| compound | symmetry | functional | result | lab value |
|---|---|---|---|---|
| cubic scandium oxide | Ia3̄ | r2SCAN0 | optical permittivity ε_opt 3.76; lowest Γ-point optical vibrational wavenumber 173 cm^-1; highest Γ-point phonon frequency including LO–TO splitting 748 cm^-1 | electronic permittivity 4 (from n squared) |
| BiTaO₄ (bismuth tantalate) | C2/c | HSE06 | optical permittivity ε_opt 5.07; lowest Γ-point optical vibrational wavenumber 40 cm^-1; highest Γ-point phonon frequency including LO–TO splitting 915 cm^-1 | - |
| Nb₃ScO₆ | P6₃22 | r2SCANh | optical permittivity ε_opt 8.87; lowest Γ-point optical vibrational wavenumber 86 cm^-1; highest Γ-point phonon frequency including LO–TO splitting 737 cm^-1 | - |
| Ba12Hf6Zr5TiO36 | P-3m1 | r2SCAN | optical permittivity ε_opt 4.51; lowest optic-mode frequency ω_opt,min 40 cm^-1; highest Γ-point phonon frequency including LO–TO splitting 815 cm^-1 | - |